Y2SnN (R-3m), neutral N monovacancy, 28-atom supercell, referenced to the pure elements by HSE (remark: doubtful: it includes the strain energy of another functional's geometry) => defect formation enthalpy ΔH_f 4.49 eV
FeIr4Co3 (I4/mmm), neutral Fe antisite on the Ir site, 32-atom supercell, referenced to the pure elements by GGA-PBEsol => defect formation enthalpy ΔH_f 0.11 eV
Zr4Se7S (R3m) by GGA-PBEsol => volume per atom 24.6 Å^3/atom
SbTeSe (C2/m) by GGA-PBEsol => volume per atom 29.3 Å^3/atom
YScGe2 (Pmc21), neutral Sc antisite on the Y site, 32-site supercell by r²SCAN => electronic density of states near the Fermi level (within about 0.4 eV) 0.462 states/eV per atom
NiRh2S4 (I41/amd), As substituting for S, 1 in 16 by GGA-PBEsol => electronic density of states near the Fermi level (within about 0.4 eV) 0.518 states/eV per atom
Ti8MnFe5Pd2 (I4/mmm) by GGA-PBEsol => electronic density of states near the Fermi level (within about 0.4 eV) 0.795 states/eV per atom, spin polarisation in the vicinity of the Fermi level 3.54 %, highest spin moment of any atom 0.198 Bohr magnetons, excess enthalpy over a mechanical mixture of P4/mmm Ti4Mn3Pd and P4/mmm Ti4Fe3Pd -15.48 meV per atom
YScB4 (P6/mmm), Y-site Hf, substituted fraction x = 1/9 by PET-OMat-S (machine-learned potential) => ΔE_sub -1.11 eV
NbMo3 (Fm-3m), (110) surface, 11.2 Å film by HSE12s (remark: doubtful: it includes the strain energy of another functional's geometry) => E_surf 3.20 J/m^2
VOF3 (vanadium trifluoride oxide), isolated sheet by GGA-PBEsol => ionization potential (IP) 9.75 eV
Ni6AuCu2Sn3 (I4/mmm) by r²SCAN => electronic density of states near the Fermi level (within about 0.4 eV) 0.540 states/eV per atom
layered perovskite Sr2RuO4 (I4/mmm), (001) surface, 12.7 Å film by HSE => electronic density of states near the Fermi level (within about 0.2 eV) 0.415 states/eV per atom
Ti5ZnSb2 (I4/mcm) by GGA-PBEsol => elastic stiffness c33 215.1 GPa, elastic stiffness c44 53.77 GPa, Poisson's ratio from the Hill-averaged bulk and shear moduli 0.271, polycrystalline longitudinal sound velocity 5.776 km/s, transverse sound velocity v_t of the polycrystalline aggregate 3.236 km/s, θ_D from the mean sound velocity 416.2 K
Ti4TaAl2C3 (R3m), C-site S (site 3 of 3), substituted fraction x = 1/12 by GGA-PBEsol => electronic density of states near the Fermi level (within about 0.4 eV) 0.363 states/eV per atom
BaSnS3 (Pnma) by mBEEF (remark: doubtful: it includes the strain energy of another functional's geometry) => heat of formation -1.21 eV/atom
ZrCuAl2 (P4/mmm), neutral Zr antisite on the Cu site, 32-atom supercell, referenced to the pure elements by r2SCAN+SOC (remark: doubtful: it includes the strain energy of another functional's geometry) => defect formation enthalpy ΔH_f 0.72 eV
(10-10)-oriented Hf2Pd3In surface (P-3m1), 4.0 Å thick film by r²SCAN => work function Φ 4.00 eV
AlAsO4 (aluminum orthoarsenate) (Cmmm) by GGA-PBEsol => hole conductivity effective mass (directional harmonic mean) 1.243 m₀, VRH shear modulus G 145.4 GPa, Young's modulus (Voigt–Reuss–Hill average) 357.7 GPa, Poisson's ratio from the Hill-averaged bulk and shear moduli 0.230, polycrystalline longitudinal sound velocity 9.034 km/s
Ge6SiC (R3m), neutral Si vacancy, 32-atom cell by LAK => electronic density of states near the Fermi level (within about 0.4 eV) 0.111 states/eV per atom
Ca2NI (P63/mmc), Ca-site La, substituted fraction x = 1/16 by HSE => calculated max. energy gap near E_F 3.010 eV, calculated energy gap between occupied and unoccupied states 0.000 eV
Au2Ag7InSn2 (P3m1) by r²SCAN => lattice parameter along the a axis 3.079 Å, c-axis lattice parameter 28.24 Å
KAs (P212121), (001) surface, 5.8 Å film by HSE => average nearest-neighbor distance 2.858 Å, slab thickness between the outermost nuclei 4.669 Å, minimum distance between any two atoms 2.489 Å
Zr3Ti2NbN6 (P3m1), Nb-site vanadium, substituted fraction x = 1/4 by r²SCAN => electronic density of states near the Fermi level (within about 0.4 eV) 0.371 states/eV per atom, spin polarisation in the vicinity of the Fermi level 0.76 %, total magnetic moment per cell 1.175 Bohr magnetons, highest spin moment of any atom 1.688 Bohr magnetons
(1 0 0)-oriented Ca2MgAsSb surface (Cmc21), 8.8 Å thick film by HSE12s+SOC => calculated bandgap energy 1.06 eV
HfTi2VN4 (P4mm), Ti-site Mo (site 1 of 2), substituted fraction x = 1/8 by r2SCAN+D3(BJ)-ATM => electronic density of states near the Fermi level (within about 0.4 eV) 0.519 states/eV per atom
Ga2AlAs3 (Cc), C substituting for As (site 3 of 3), 1 in 24 by HSE (remark: doubtful: it includes the strain energy of another functional's geometry) => ΔE_sub 3.06 eV
PrSn2 (Cmmm) by HSE03 => net magnetic moment μ 0.70 μB per atom
(1 1 0)-oriented LaAgZn2 surface (Fm-3m), 12.1 Å thick film by r²SCAN => electronic density of states near the Fermi level (within about 0.2 eV) 0.536 states/eV per atom
Ni3Cu (P4/mmm), Cu-site Ag, substituted fraction x = 1/8 by GGA-PBEsol => electronic density of states near the Fermi level (within about 0.4 eV) 1.273 states/eV per atom, spin polarisation in the vicinity of the Fermi level -56.39 %, total magnetic moment per cell 13.34 Bohr magnetons, highest spin moment of any atom 0.641 Bohr magnetons
Ga2Al3N4P (R3m) by HSE => electronic density of states near the Fermi level (within about 0.4 eV) 0.046 states/eV per atom
Pd2NiF8 (C2/m), (100) surface, 13.4 Å film by r²SCAN (remark: not the ground state) => average nearest-neighbor distance 1.928 Å, slab thickness between the outermost nuclei 11.29 Å, minimum distance between any two atoms 1.730 Å
CaZrP (P4/nmm) by mBEEF (remark: doubtful: it includes the strain energy of another functional's geometry) => heat of formation -1.01 eV/atom